Calculated properties

Crystal & Space group & Case & Method & Remark & Result \\
\hline
amorphous Ga2O3 & - & O atom (neighbours Ga at 1.84 Å (which has 4 O), Ga at 1.89 Å (5 O), Ga at 1.97 Å (5 O); H at 2.25 Å; 2.24 Å from the defect) at interstitial H (charge -1; as H on metal; nearest metals Ga at 1.5 Å, Ga at 2.4 Å, Ga at 3.1 Å, Ga at 3.2 Å and Ga at 3.3 Å) & r2SCAN meta-GGA & such values missed their lab check; a learned potential made the glass; usually not the lowest form at this charge & ¹⁷O quadrupolar coupling constant C_Q 4.80 MHz; asymmetry η$_Q$ of the quadrupole coupling tensor 0.51 \\
NbAl3 & I4/mmm & D022 structure, under a constant hydrostatic tension of 2 GPa, in tension along [001], other stresses relaxed, stress and strain counted from the hydrostatic state & r2SCAN meta-GGA & not checked against measurements; in r2SCAN an instability sets in before the peak & ideal tensile strength (first maximum of the true stress) 30.4 GPa; ε$_{eng}$ at peak tensile stress 25 % \\
gaseous TeH(CF3) & - & name: hydrido(trifluoromethyl)tellurium & binary-encounter-Bethe (BEB) theory on G0W0 levels//ωB97X-D3(BJ) & not checked against measurements & electron-impact ionization rate constant (Maxwellian EEDF, T$_e$ = 2 eV) 3.4e-16 m³/s; electron-impact ionization rate constant (Maxwellian EEDF, T$_e$ = 3 eV) 2.3e-15 m³/s; electron-impact ionization rate constant (Maxwellian EEDF, T$_e$ = 5 eV) 1.4e-14 m³/s; electron-impact ionization rate constant (Maxwellian EEDF, T$_e$ = 10 eV) 6.7e-14 m³/s \\
reaction MoO2(acac)2* → MoO(acac)2* + O* on Mo(110) precovered with 9.1 NH per nm² & - & 1.75 nm² cell, acac: acetylacetonate & harmonic transition-state theory on r²SCAN+rVV10//rev-vdW-DF2 & the same calculation in rev-vdW-DF2 missed its lab check on clean surfaces' barriers; the layer rearranges into a higher form than its reference, and a lower one may exist; the layer has a lower arrangement that the search missed; the barrier may be too high, as the path starts above the reactants' lowest state; may be too fast, as any rise to the separated fragments isn't counted & 200 °C forward rate constant, log10(k/s⁻¹) -12.2; 300 °C forward rate constant, log10(k/s⁻¹) -7.7; 400 °C forward rate constant, log10(k/s⁻¹) -4.6 \\
alpha-quartz silicon dioxide & - & pair made of Li at an interstitial site and C incorporated on the O sublattice, total spin moment of 1 μB in the 0 charge state and 0 μB in the -1 charge state & HSE06 hybrid DFT & - & E(0/−) - E$_{VBM}$ 4.33 eV; E$_{CBM}$ - E(0/−) 3.49 eV \\
the gas-phase protolysis Co(CH2CHCH2)(CO)3 + (CH3)3CNH2 → Co((CH3)3CNH)(CO)3 + CH3CHCH2 & - & - & r²SCAN-D4//ωB97X-D3(BJ) & the same calculation in ωB97M-V missed its lab check on activation energies; the saddle lies below the separated products & enthalpy of the singlet transition state relative to the separated reactants at 298 K 89.7 kJ/mol \\
third transition state in the aqueous cleavage of the Si-Si bond of SiH(OSiH3)(SiH3)-SiH3 (a cluster model of silicon's native oxide) by OH⁻ with N(CH3)4⁺ & - & 3 further explicit waters, etchant at 1 mol/L, its parts already together, associative path; at this point: H transfer & ωB97M-V/SMD//B3LYP-D4 & - & partial charge on the central Si from IAO population analysis 1.18 e; partial charge on the leaving silicon from intrinsic atomic orbital analysis -0.09 e \\
In-Ga-Zn oxide (amorphous, 1:2:1 metal atomic ratio) & - & Ga atom (bonded to 4 O; 3.83 Å from the defect) at an O vacancy (charge +2; the missing O was bonded to 1 In, 1 Ga and 2 Zn; nearest metals Ga at 2.5 Å, In at 2.6 Å, Zn at 2.6 Å, Zn at 3.4 Å and Ga at 3.5 Å) & HSE06 on r²SCAN geometries & such values missed their lab check; a learned potential made the glass; the sign means little, as η is near 1 & ⁷¹Ga NMR quadrupolar coupling parameter C_Q -26.2 MHz \\
Ni at the coincidence interface of Mo(110) with N-terminated TiN(111) & - & one solute atom per 0.98 nm², matched at 14:13 surface cells, rotated by 0.8°, TiN strained by 0.2% and -2.7% & r2SCAN meta-GGA & not checked against measurements; an idealized interface, with no sites tried inside the TiN; the fracture surfaces are metastable & fracture-surface segregation energy of a solute from a substitutional site in bulk Mo to the TiN fracture surface, negative if bound -1.30 eV \\
beryllium and tin co-doped zinc blende AlN, 25 at.% Be and 25 at.% Sn on the cation sublattice & - & stress-free, Al$_{24}$Be$_{12}$Sn$_{12}$N$_{48}$ SQS supercell, one configuration & r2SCAN meta-GGA & the same calculation in HSE06 missed its lab check & calculated band gap (counting any defect levels) 2.05 eV \\
bare Nb(110) & - & ordered monolayer of the amine C12H27N (R-NH2 → RNH2*, R = dodecyl) & optB88-vdW on rev-vdW-DF2 geometries & this kind of calculation missed its lab check & grafting density σ with minimum energy per molecule (σ = 3.72, 4.34 or 5.21) 3.72 molecules/nm² \\
H/Ru(0001) (1 ML, fcc hollow) & - & C atom (in a molecule with no bond to the surface; bonded to 3 H and Si; one of 3 alike) of intact adsorbed trimethyl(pyrrolidino)silane, adsorbate coverage of 0.99 per nm² & r²SCAN+rVV10 & - & C-H bond distance 1.09 angstrom; C-Si bond distance 1.86 angstrom; vertical position with respect to the top non-H surface atom prior to adsorption 4.1 angstrom \\
Ta2C & P-3m1 & interstitial Ge & PBEsol on r²SCAN geometries & not checked against measurements; it pushes an atom of C off its site & E$_{sol}$(Ge) vs. bulk Ge 4.35 eV \\
H-covered diamond(110) & - & neutral As atom on C's site, 1.07 nm² cell & HSE06-D3(BJ)//r²SCAN+rVV10 & r2SCAN+rVV10 missed its lab check; a carrier lies partly on the slab's underside; its electronic state is in doubt & ΔE$_{seg}$, 5th → 2nd atomic layer (< 0 if favourable) -0.94 eV; energy change on moving the solute from the fifth to the third atomic layer (negative if favourable) -0.25 eV; segregation energy from layer 5 to layer 4, negative if favorable -0.05 eV; segregation energy from the fifth atomic layer to the top atomic layer, with that site's H gone to the gas as ½ H2 (negative if favourable) -5.36 eV \\
P21/c HfO$_2$ with 12.5% of the cations replaced by Pr, charge-balanced by O vacancies at 3.12% site concentration & - & stress-free, Hf$_{28}$Pr$_4$O$_{62}$ SQS supercell, one configuration & HSE06 on r²SCAN+rVV10 geometries & not checked against measurements; the polar phase is strongly distorted; 4f levels left out & highest occupied level relative to that of the polar Pca2_1 phase, aligned at the anions -0.08 eV; ΔE$_C$ relative to the polar Pca21 phase (aligned at the anions) -0.35 eV \\
SiH$_2$I$_2$ on Si-terminated tetragonal MoSi$_2$(112) with 1.8 C$_6$H$_6$ nm⁻² preadsorbed & - & in-plane cell area 1.65 nm² & r²SCAN+rVV10//rev-vdW-DF2 & the same calculation in rev-vdW-DF2 missed its lab check on clean surfaces; the clean surface's cell may differ in width & coverage-induced change in adsorption energy from the clean surface (positive if weaker) -0.05 eV \\
bilayer of GaSe-type GaInS2 (S-Ga-In-S from the bottom) on ZrS2 midway between AbC AbbA and AbC BccB stacking & - & stacking listed bottom to top, anions in uppercase, layers strained to a common in-plane lattice constant & HSE06-D3(BJ) on r²SCAN+rVV10 geometries & not checked against measurements; sensitive to the layer spacing, which this method didn't relax & energy relative to AbC AbbA stacking 31.20 meV per unit cell \\
rhombohedral LAO & R$\bar{3}$c, #167 & pair made of a vacant La site and F incorporated on the O sublattice, most favourable atomic arrangement for each defect charge & DD-r²SCAN & rough, as the host's stress is far from linear; the supercell may bias an open shell's anisotropy; not checked against measurements & lowest principal value of the elastic dipole tensor for q = -1, E$_F$ = E$_{VBM}$ (positive = expansive) -3.2 eV; intermediate principal value of the elastic dipole tensor (positive = expansive) for charge state -1, Fermi level at the VBM 0.2 eV; largest eigenvalue of the defect force-dipole tensor at charge -1, with the Fermi level at the valence band edge (positive when the defect expands the lattice) 2.6 eV \\
hydroxylated m-HfO$_2$($\bar{1}$11) termination (per nm²: 2.3 terminal OH, 2.3 μ-OH, 2.3 H$_2$O) & - & surface Hf atom (bonded to 6 O, and to O of the adsorbate; 1.9 Å below the adsorbate-free surface's top heavy atom) beside intact adsorbed RuO4, adsorbate coverage of 0.76 per nm² & r²SCAN+rVV10 & a bond of the surface opens & length of the shortest hafnium–oxygen bond 2.04 angstrom; distance from Hf to its farthest bonded O neighbor 2.29 angstrom; surface–adsorbate Hf–O bond length 2.19 angstrom \\
amorphous InGaZnO$_4$ surface carrying 6.9 × 10¹⁴ OH/cm² & - & band of the bend of OH bonded to Ga and In (the 3rd highest in wavenumber of 4 such; one mode per cell) at the reacting site before the step O-SiH2(NEt2)* + H2O → O-SiH2(OH)* + HNEt2 (earlier: SiH2(NEt2)2 binds at O-H and loses NEt2 as HNEt2), in-plane cell area of 1.2 nm² & DFT (PBEsol) & not checked against measurements; one small patch, and a learned potential made the glass; rough, from few k-points & in-plane infrared intensity I$_x$ + I$_y$ per cell 140 km/mol \\
parallel bilayer of Bi2Te3 midway between AbCaB CaBcA and AbCaB AbCaB stacking & - & stacking sequence read from the bottom up, capital letters denote anions & HSE06-D3(BJ) on r²SCAN+rVV10 geometries & not checked against measurements; sensitive to the layer spacing, which this method didn't relax & energy relative to AbCaB CaBcA stacking 93.08 meV per unit cell \\
Si$_{0.5}$Ge$_{0.5}$(100)-(2×1) with the single dangling bond of every dimer atom passivated by H & - & band of the bend of GeH bonded to Ge and two Si (2 modes per cell) at the reacting site before the step Si-H* + Hf(NEtMe)4 → Si-Hf(NEtMe)3* + HNEtMe, in-plane cell area of 1.2 nm² & r²SCAN+rVV10 & not checked against measurements; one random arrangement of the alloy & integrated IR absorption intensity per cell, polarised along the surface normal 0.3 km/mol \\
amorphous gallium zinc oxide with an atomic Ga:Zn ratio of 2:1 & - & Zn atom (with a share of the trapped electrons; neighbours O at 1.92 and 2.06 Å; nearest metal Zn at 2.42 Å; 1.62 Å from the defect) at an O vacancy (charge 0; the missing O was bonded to 2 Ga and 2 Zn; nearest metals Zn at 1.6 Å, Zn at 1.6 Å, Ga at 1.9 Å, Ga at 2.5 Å and Ga at 3.5 Å) & LAK on r²SCAN geometries & such values missed their lab check; a learned potential made the glass & zinc-67 quadrupolar coupling C_Q 42.7 MHz; asymmetry η$_Q$ of the quadrupole coupling tensor 0.55 \\
two-atom system of uncharged Tc and Re in free space & - & lowest state identified, negative values mean the rhenium end is negative & scalar-relativistic r²SCAN & - & μ(R = 0.8 Å) -0.85 D; μ(R = 0.9 Å) -1.06 D; μ(R = 1 Å) -1.14 D; μ(R = 1.1 Å) -1.25 D; μ(R = 1.2 Å) -0.80 D; μ(R = 1.3 Å) -0.68 D \\